[DFT-PBEsol] platinum (Fm-3m, No. 225), H interstitial at the 60° 1/2⟨110⟩ dislocation, dislocation with b = 1/2⟨110⟩ lying along ⟨110⟩ in the (111) slip plane, defect–image distance 8.3 Å along the line: shortest interatomic distance to H at the core = 1.79 Å, Löwdin Q(H), core site = -0.11 e, distance of the lowest-energy site from the dislocation core centre = 2.1 Å, excess Voronoi volume of the lowest-energy site, evaluated in the undecorated dislocation core = 4.5 %